Calculated properties

a-InZnO (In:Zn = 5:1), O atom (bonded to 4 In; 3.20 Å from the defect) at an O vacancy holding two H (charge +2; as one H on metal and a hydroxyl; the missing O was bonded to 2 In and 1 Zn; nearest metals Zn at 1.9 Å, In at 2.3 Å, In at 2.5 Å, Zn at 2.7 Å and In at 3.4 Å) by HSE06 on r²SCAN geometries (remark: such values missed their lab check; a learned potential made the glass) → ¹⁷O C_Q 2.46 MHz
substitutional C on the Si site with added H near the HfO$_{2}$/Si(001) interface, 3.2 Å into the Si from interface 1, the upper (001) face of Si against HfO2 by TASK (remark: one site in one model; shallow levels aren't counted; the passivant doesn't stay bonded at the defect; its depth differs with its charge) → most stable defect charge state with the Fermi energy at the top of the silicon valence band 1 e, q at E$_{F}$ = E$_{CBM}$ of Si -1 e
InAl$_{3}$P$_{4}$ [#215], Ca$_{In}$ defect, an ordered alloy by DD-RSH-CAM (remark: not converged with the cell's size; a lower state may be missing; this method missed its lab check on levels) → zero-phonon line for electron capture in charge state 0 2.03 eV, reorganisation energy λ for electron capture by a centre of charge 0 0.28 eV, mean phonon energy E$_{ph}$ for capture of an electron by the 0 charge state 34 meV, lower-bound estimate of the Huang–Rhys parameter S for electron trapping in charge state 0 8.2, classical electron capture barrier for charge state 0 2.80 eV, photoluminescence peak energy for radiative recombination of a conduction-band electron with the defect in charge state 0 1.76 eV
gaseous InCl2(Me-amd), name: dichloro(N,N'-dimethylacetamidinato)indium by G0W0@ωB97X-D3(BJ)//ωB97X-D3(BJ) (remark: not checked against measurements) → ionisation energy of occupied level 8, counted from the highest, degenerate levels grouped 14.4 eV, ionisation energy of occupied level 9, counted from the highest, degenerate levels grouped 14.7 eV, ionisation energy of occupied level 10, counted from the highest, degenerate levels grouped 15.0 eV, ionisation energy of occupied level 11, counted from the highest, degenerate levels grouped 15.4 eV, ionisation energy of occupied level 12, counted from the highest, degenerate levels grouped 16.3 eV, ionisation energy of occupied level 13, counted from the highest, degenerate levels grouped 17.0 eV
Pd(111) surface carrying 15.3 adsorbed chlorine atoms per nm², with no termination before adsorption, removal of one surface atom as PdCl2(g), 0.79 nm² cell by RPBE//r²SCAN+rVV10 (remark: not checked against measurements; a rebuilt layer, which a real surface needn't reach; an upper bound; its electronic state is in doubt; r2SCAN+rVV10's magnetism here may be an artefact) → lowest removal energy found among the sites, with any ligands supplied by the surface 1.82 eV
H-covered Si(001)-2×1, strained by +1.5% in its plane, neutral N atom on Si's site, 2.44 nm² cell by rev-vdW-DF2//r²SCAN+rVV10 (remark: r2SCAN+rVV10 missed its lab check; includes a rearrangement of the surface; the dopant has lost some of that site's bonds) → segregation energy from layer 9 to layer 2, negative if favorable -0.89 eV
polar orthorhombic (Pca21) HfO2 with Sc on 12.5% of the cation sites and compensating vacancies on 3.12% of the O sites, (111) film at -2% biaxial strain, one quasi-random Hf28Sc4O62 cell, uniform polarization reversal through the tetragonal structure by DFT-LDA (remark: not checked against measurements; includes an atom's hop to another site; the tetragonal structure is distorted) → activation barrier for ferroelectric switching 47.4 meV per formula unit, total energy change on polarization reversal with the dopant configuration frozen 18.2 meV per formula unit, spontaneous polarization P$_{s}$ (half the switched charge along c) 54.0 μC cm⁻²
a C dangling bond (backed by three Si) near the interface of SiO2 on the polar faces of 4H-SiC, 0.8 Å into the 4H-SiC from interface 2, the C face, (000-1), of 4H-SiC against SiO2, total charge 0, reaction: C• + H2S → C-SH + H by r²SCAN+rVV10 (remark: one path at one site in one model; the bonds that change differ from those named; not checked against measurements) → E$_{a}$,fwd 2.27 eV
dimerized Si(100) (2×1) with a monolayer of H, one on each dimer atom, N atom (bonded to 2 H, and to Si of the surface) of intact adsorbed NH2, coverage 0.85 per nm² by PBEsol ΔSCF on r²SCAN+rVV10 geometries (remark: not checked against measurements; at best metastable, as a reacted form is lower; a bond of the surface opens) → nitrogen 1s core-electron binding energy shift (ΔCEBE) from N bonded to 3 H in gaseous NH$_{3}$ -2.49 eV
Zn and Hf co-doped wurtzite GaN (8.33% and 8.33% of cation sites, respectively), (0001) film at -2% biaxial strain, one quasi-random Ga40Zn4Hf4N48 cell, lowest unconstrained path found for polarization reversal in 48 formula units by DFT (PBEsol) (remark: not checked against measurements) → activation barrier for ferroelectric switching 108.8 meV per formula unit
interstitially incorporated Co in amorphous Zn$_{2}$SiO$_{4}$, charge -1, Fermi level at mid-gap, mean over cells' lowest sites by HSE06 on r²SCAN geometries (remark: not checked against measurements; a learned potential made the glass) → E$_{sol}$ (ref. free Co atom) -0.25 eV
VSi$_{2}$ (vanadium disilicide) [#180], bound N–vacancy pair, with the vacancy on the V site,, N next to 4 Si by r2SCAN meta-GGA → minimum N-Si distance 1.77 Å, N–vacancy distance (vacancy on the nearest ideal V site) 1.20 Å
antipolar orthorhombic (Pbca) ZrO$_{2}$ doped with 6.25 cat.% Nd, charge-compensated by oxygen vacancies on 1.56% of the O sites, clamped to the polar phase's (111) plane at +2% biaxial strain, in its own lowest orientation, one quasi-random Zr30Nd2O63 cell by r2SCAN meta-GGA (remark: not checked against measurements) → energy difference from the polar Pca2_1 film, E − E$_{film}$(Pca2_1) -0.7 meV per formula unit
(Ca, Hf) co-doped layered hexagonal AlN with 8.33% Ca and 8.33% Hf on the cation sites, layers held flat, clamped to the wurtzite phase's (0001) plane at +3% biaxial strain, one quasi-random Al40Ca4Hf4N48 cell by DFT (PBEsol) (remark: not checked against measurements) → unit-cell parameter a 3.307 Å, unit-cell parameter c 4.384 Å
bare Mo(110), band of the bend of CH bonded to two C and three Mo (mixed with the bend of CH bonded to two C, Mo and Pt; the 2nd highest in wavenumber of 4 such; one mode per cell) at the reacting site after the step Pt(MeCp)Me3 → Pt(MeCp)Me2* + Me*, 1.1 nm² cell by DFT (PBEsol) (remark: not checked against measurements; other bonds also changed, which the equation doesn't show; the product may have lower forms) → integrated IR absorption intensity per cell, polarised along the surface normal 1.4 km/mol
reaction Ir(Cp)* → Ir(cyclo[CCHCHCHCH])* + H* on Ir(100) by optB88-vdW//rev-vdW-DF2 (remark: this method puts whole depositions too far uphill; an adsorbate's ring lies on the surface, and has nearly left its metal) → reaction energy with each species adsorbed separately 0.31 eV
amorphous Ga-Zn oxide (Ga:Zn = 2:1), Zn atom (bonded to 4 O; 4.00 Å from the defect) at interstitial H (charge +1; as a hydroxyl; nearest metals Zn at 2.4 Å, Ga at 2.4 Å, Ga at 2.5 Å, Zn at 2.6 Å and Ga at 2.7 Å) by r2SCAN meta-GGA (remark: not checked against measurements; a learned potential made the glass; without the cell's charged background, about 0.2 eV higher per unit of positive charge; with the core hole its sign may differ) → ΔE$_{B}$(Zn 1s, initial state) with respect to the pristine-film Zn average -0.24 eV, initial-state ΔBE(Zn 1s) vs. the same atom without the defect -0.04 eV
monoclinic ZrO2 [P21/c], W on Zr's site, charge +1, spin 1/2, about C1 symmetry, nucleus: Zr with 7 O at 2.05 to 2.27 Å, 3.44 Å from the atom with the most spin by r²SCAN on HSE06 geometries (remark: hardly checked against measurements for such a metal; the isotropic part is numerically unsure by about 3 MHz; the isotropic part lacks core polarization; in a test radical the isotropic part was over 25% off the all-electron value) → ⁹¹Zr Fermi contact term A$_{iso}$ -15.2 MHz
amorphous mixed oxide of indium, gallium and zinc in the atomic proportions 1:3:6, Zn atom (with a share of the trapped electrons; neighbours O at 1.97, 2.06 and 2.17 Å; nearest metal Zn at 2.51 Å; 3.75 Å from the defect) at interstitial H (charge -1; as a hydroxyl; nearest metals Zn at 2.3 Å, Zn at 2.3 Å, Zn at 2.6 Å, Zn at 2.7 Å and In at 2.8 Å) by LAK ΔSCF on r²SCAN geometries (remark: not checked against measurements; a learned potential made the glass; metals trap two of the electrons, and in HSE06 such forms are almost never as stable as charge +1; without the cell's charged background, about 0.2 eV higher per unit of positive charge) → Zn 2p core-level binding energy shift relative to the Zn average in the defect-free film 0.30 eV
amorphous mixed oxide of indium, gallium and zinc in the atomic proportions 1:4:1, Ga atom (bonded to 4 O; 3.56 Å from the defect) at an O vacancy (charge +2; the missing O was bonded to 3 In and 1 Ga; nearest metals In at 2.4 Å, In at 2.5 Å, In at 2.5 Å, Ga at 2.5 Å and Ga at 3.2 Å) by LAK on r²SCAN geometries (remark: such values missed their lab check; a learned potential made the glass; includes a lasting rearrangement of the glass; the sign means little, as η is near 1) → quadrupole interaction constant C_Q of the ⁷¹Ga nucleus -18.2 MHz
amorphous LaAlO3, one Kr atom, at one cell's bottleneck, in a ring of 1 Al, 4 La and 5 O atoms, centred 1.32 Å from the nearest atom of the undisturbed glass, closest contact Kr to O 2.73 Å by PBE0-D3(BJ) on r²SCAN+rVV10 geometries (remark: not checked against measurements; a learned potential made the glass; bonds of the glass change; a lower path may be missing) → permeation barrier (highest point on the lowest-barrier path through the glass, relative to the free gas) 4.83 eV
clean germanium (100) surface with p(2×2) dimer buckling, band of the rock of CH3 bonded to C (mixed with the rock of CH3 bonded to N; C-C stretch of CH3 bonded to C; the highest in wavenumber of 3 such; 5 modes per cell) at the reacting site after the step Hf(NEtMe)4 → Hf(NEtMe)3* + NEtMe*, 1.3 nm² cell by r²SCAN+rVV10 (remark: not checked against measurements; the product may have lower forms) → integrated IR absorption intensity per cell, polarised along the surface normal 9.4 km/mol
β-gallia, Fe$_{Ga}$–F$_{O}$ center, charge 0, spin 2, on the O site with 3 Ga at a mean 1.91 Å and the Ga site with 6 O at a mean 2.00 Å, about C1 symmetry, nucleus: O with 3 Ga at 1.84 to 2.03 Å and 1 Fe at 2.13 Å, 2.13 Å from the atom with the most spin by HSE06 hybrid DFT → ¹⁷O hyperfine coupling (A$_{xx}$ + A$_{yy}$ + A$_{zz}$)/3 -10.8 MHz, ¹⁷O anisotropic hfi parameter (A∥ − a)/2 -2.15 MHz, net unpaired spin inside the atomic Voronoi polyhedron 0.042 electrons, integrated s spin density inside the atomic PAW sphere 0.005 electrons, local p-channel spin population (PAW-sphere projection) 0.029 electrons
interstitial H near the interface of amorphous Al2O3 on SnO(001), 0.0 Å into the SnO from interface 1, bonded to 1 O at charge +1, bonded to 1 Sn at charge -1 by HSE06+D3(BJ) (remark: one site in one model; one charge is only metastable; includes a wider rearrangement of the stack; this method missed its lab check; includes rebonding) → mass-weighted displacement ΔQ between charge states +1 and -1 14.6 amu^½ Å